Computed values

1. monoclinic Ag3TeS3 [P21/m]: MS-B86bl formation energy 0.13 eV/atom